Computed values

| Formula | Symmetry | Functional | Result |
|---|---|---|---|
| ZrPd3Zn2 | P4/mmm | r2SCAN meta-GGA | field gradient Vzz (Zr) -5.84 ×10²¹ V/m²; field gradient's asymmetry (Zr) 0.00; quadrupole coupling size (Zr) 24.9 MHz; highest NQR line (Zr) 7.46 MHz; field gradient Vzz (Zn) -0.23 ×10²¹ V/m²; field gradient's asymmetry (Zn) 0.00 |
| Y8CSe4S3 | No. 166 | r2SCAN meta-GGA | field gradient Vzz (C) 0.01 ×10²¹ V/m²; field gradient Vzz (S) -0.68 ×10²¹ V/m²; field gradient's asymmetry (S) 0.32; quadrupole coupling size (S) 1.15 MHz; highest NQR line (S) 0.583 MHz |
| PdMnTe2 | No. 160 | r2SCAN+rVV10 | field gradient Vzz (Mn) -1.40 ×10²¹ V/m²; field gradient's asymmetry (Mn) 0.00; quadrupole coupling size (Mn) 11.2 MHz; highest NQR line (Mn) 3.35 MHz; field gradient Vzz (Pd) -0.21 ×10²¹ V/m²; field gradient's asymmetry (Pd) 0.00 |
| C10H10Cl2N2Pd | No. 15 | r2SCAN+rVV10 | field gradient Vzz (Cl) 18.3 ×10²¹ V/m²; field gradient's asymmetry (Cl) 0.15; quadrupole coupling size (Cl) 36.2 MHz; highest NQR line (Cl) 18.2 MHz |
| FeNiFrF6 | No. 74 | r2SCAN+U | field gradient Vzz (Fr) 2.78 ×10²¹ V/m²; field gradient's asymmetry (Fr) 0.25; field gradient Vzz (Ni) -3.54 ×10²¹ V/m²; field gradient's asymmetry (Ni) 0.00; quadrupole coupling size (Ni) 13.8 MHz; highest NQR line (Ni) 6.92 MHz |
| Al2CuLaSi | No. 107 | r2SCAN meta-GGA | field gradient Vzz (Si) -0.18 ×10²¹ V/m²; field gradient's asymmetry (Si) 0.00 |
| ScYO3 | No. 185 | r2SCAN meta-GGA | field gradient Vzz (Sc) -7.47 ×10²¹ V/m²; field gradient's asymmetry (Sc) 0.01; quadrupole coupling size (Sc) 39.8 MHz; highest NQR line (Sc) 8.52 MHz |
| Cu2LaBa2TlO7 | No. 25 | r2SCAN+U | field gradient Vzz (La) -11.2 ×10²¹ V/m²; field gradient's asymmetry (La) 0.00; quadrupole coupling size (La) 55.6 MHz; highest NQR line (La) 11.9 MHz; field gradient Vzz (Cu) -9.02 ×10²¹ V/m²; field gradient's asymmetry (Cu) 0.04 |
| In4Ca5Sb5 | No. 104 | r2SCAN+rVV10 | field gradient Vzz (In) 11.2 ×10²¹ V/m²; field gradient's asymmetry (In) 0.35; quadrupole coupling size (In) 209 MHz; highest NQR line (In) 34.5 MHz |
| ErCoSi | Pnma | r2SCAN meta-GGA | field gradient Vzz (Co) 4.87 ×10²¹ V/m²; field gradient's asymmetry (Co) 0.93; quadrupole coupling size (Co) 49.5 MHz; highest NQR line (Co) 9.61 MHz; field gradient Vzz (Si) 1.49 ×10²¹ V/m²; field gradient's asymmetry (Si) 0.54 |
| Au2CuNi | No. 65 | r2SCAN meta-GGA | field gradient Vzz (Ni) 0.54 ×10²¹ V/m²; field gradient's asymmetry (Ni) 0.60; quadrupole coupling size (Ni) 2.11 MHz; highest NQR line (Ni) 1.11 MHz; field gradient Vzz (Cu) 0.96 ×10²¹ V/m²; field gradient's asymmetry (Cu) 0.55 |
| Fe3O5B | No. 55 | r2SCAN+U | field gradient Vzz (B) 2.64 ×10²¹ V/m²; field gradient's asymmetry (B) 0.03; quadrupole coupling size (B) 2.60 MHz; highest NQR line (B) 1.30 MHz |